When V2Cr2C3 in C2/m, monoclinic is calculated with DFT (r2SCAN), the magnetic moment per atom is 0.00 μB per atom.
We ran r²SCAN+U on Sc2MoO6 in P4_2/mnm, tetragonal and found that its minimum directional electron effective mass is 1.47 m0, its electron effective mass in the heaviest direction is 4.77 m0, its energy of the next band above the CBM at the same k-point, relative to the CBM is 0.13 eV, its minimum CB to CB+1 separation ΔE_min around the CBM is 0.12 eV, its absolute CBM offset between spin channels is 0.00 eV and its mh* along the lightest direction is 2.02 m0.
We ran the study of adsorption in HSE06 (starting from r²SCAN's structures) on the Hf5Sn2 (31-1) surface in C2/m, monoclinic and found that its DFT-HSE06 adsorption energy of atomic hydrogen is -1.363 eV.
When the NiAs-type AuSn (10-12) surface is calculated with DFT (r2SCAN), the surface energy γ is 0.66 J m⁻².
We ran r²SCAN+U on MgFe2O(AsO4)2 in Pnma and found that its site magnetic moment (max.) is 4.00 Bohr magnetons, its magnetization is 0.00 T and its energetic preference for ferromagnetism over the lowest-lying alternative ordering is -97 meV per magnetic atom.
When Sr2CrMoO6 in I4/m, tetragonal is calculated with DFT (r2SCAN), the crystallographic density Dx is 5.83 g cm⁻³, the E_compound − E_competing phases is -13 meV atom⁻¹, the cohesion energy is 5.75 eV/atom and the density of states at the Fermi energy is 0.21 per eV per atom.
We ran DFT (r2SCAN) on baddeleyite-type niobium oxynitride (remark: no self-trapped carrier was found) and found that its EST (hole) is 0.00 eV.
We ran GW (G0W0 from r²SCAN) on thallium gallium telluride (TlGaTe2) in I4/mcm, tetragonal (start: r²SCAN) and found that its calculated band gap is 1.24 eV. Experimentally, it has a band gap of 1.2 eV (indirect).
We ran HSE06, as a correction to r²SCAN on the ilmenite magnesium metastannate (0001) surface and found that its HSE06 electron affinity is 2.44 eV and its ionisation potential at the HSE06 level is 6.95 eV.
When the Sr3Mg8Mn(PO4)8 (02-21) surface in P-3, trigonal is calculated with DFT (r2SCAN), the ionisation energy is 4.88 eV.
We ran DFT (r2SCAN) on NaBeAs in P63/mmc and found that its formation energy from the elements is -0.54 eV/atom.
When C2S (Ca2SiO4) in Pbam, orthorhombic (face: (0 1 0)) is calculated with a search for surface states (r²SCAN) (remark: a learned potential puts a cut that couldn't be used 0.79 J/m² lower; the crystal distorts in a learned potential), the calculated energy range of the band gap covered by surface states is 0.89 eV, the calculated energy by which filled surface states extend into the bandgap is 0.41 eV and the calculated intrusion of empty surface bands into the bulk gap is 0.48 eV.
We ran DFT (r2SCAN) on Ta2Ru in I4/mmm, tetragonal and found that its crystallographic density Dx is 15.55 g cm⁻³, its E_compound − E_competing phases is 15 meV atom⁻¹, its cohesion energy is 7.74 eV/atom and its density of states at the Fermi energy is 0.65 per eV per atom.
We ran DFT (r2SCAN) on Zr2NbB6 in P6/mmm, hexagonal and found that its formation energy from the elements is -0.96 eV/atom.
When the CdZn2S3 (010) surface in Cc, monoclinic is calculated with r²SCAN+rVV10, the electron affinity at the semilocal level is 4.08 eV and the ionisation potential from a semi-local functional is 6.25 eV.
We ran r²SCAN+rVV10 on Y4BBr5 in C2/m, monoclinic and found that its atomic volume is 26.8 Å^3/atom.
When the Ti6O2N (0001) surface in P-31m, trigonal is calculated with DFT (r2SCAN), the work function Φ is 4.14 eV.
When RbLi2AsSe4 in I-42m, tetragonal is calculated with r²SCAN+rVV10, the magnetic moment per atom is 0.00 μB per atom.
We ran DFT (r2SCAN) on the YZnAsO (001) surface in P4/nmm, tetragonal and found that its surface energy γ is 0.83 J m⁻².
We ran DFT (r2SCAN) on CaV2O6 in C2/m and found that its atomic volume is 12.3 Å^3/atom.
When a (11-1) slab of nickel(II) tungstate (NiWO4) in P2_1/c, monoclinic is calculated with r²SCAN+U+rVV10, the surface energy γ is 0.72 J m⁻².
We ran hybrid DFT (HSE06) on La24Al7RhO48 in Cm, monoclinic and found that its formation energy from the elements is -3.38 eV/atom.
When rhombohedral Sb in R-3m (no spin) is calculated with DFT (r2SCAN), the crystallographic density Dx is 6.40 g cm⁻³, the cohesion energy is 2.55 eV/atom and the density of states at the Fermi energy is 0.067 per eV per atom. In the lab, Sb (R-3m) shows a density of 6691 kg/m³, or 6.691 g/cm³ (293 K) and a cohesive energy of 265 kJ/mol (0 K).
When CsInTe in Pnma is calculated with r²SCAN+rVV10, the average surface energy γ_avg of the Wulff particle is 0.25 J m⁻², the dominant facet family's share of the equilibrium crystal shape (ECS) area is 38 %, the flatness of the equilibrium crystal shape is 1.054, the elongation of the equilibrium morphology is 1.14, the degree of sphericity of the equilibrium crystal habit is 0.94 and the E_f of a 5 nm nanoparticle is -0.718 eV/atom.
We ran r²SCAN+rVV10 on titanium monoboride (TiB) in Pnma, orthorhombic and found that its formation energy from the elements is -0.91 eV/atom. When TiB (Pnma) is measured, the formation enthalpy is -160.25 kJ/mol (298 K).
When TaAlB4 in P6/mmm, hexagonal is calculated with DFT (r2SCAN), the magnetic moment per atom is 0.00 μB per atom.
When La3YO6 in R-3, rhombohedral is calculated with hybrid DFT (HSE06), the calculated band gap is 5.39 eV.
We ran r²SCAN+rVV10 on InTe in Fm-3m and found that its K0 is 49 GPa. Measurements on it find a bulk modulus of 69.7 GPa (6-coordinate).
When Zr2ZnAl3 in R-3m, rhombohedral is calculated with DFT (r2SCAN), the formation energy from the elements is -0.58 eV/atom.
We ran DFT (r2SCAN) on PtIn31S32 in P1, triclinic (remark: the magnetic order is undecided) and found that its site magnetic moment (max.) is 0.41 Bohr magnetons, its magnetization is 0.01 T and its energetic preference for ferromagnetism over the lowest-lying alternative ordering is 0.0 meV per magnetic atom.
We ran the study of a defect (r²SCAN, against HSE06's band edges) on an interstitial Zn atom (Zn_i) in Y3IrO6 in R-3, rhombohedral and found that its E_form (mid-gap Fermi level, growth conditions favoring the defect) is 4.54 eV and its ΔEf of the interstitial (EF at mid-gap, μ of the pure element) is 2.77 eV.
When Pd6Au3Ga in P21/m is calculated with DFT (r2SCAN), the formation energy from the elements is -0.26 eV/atom.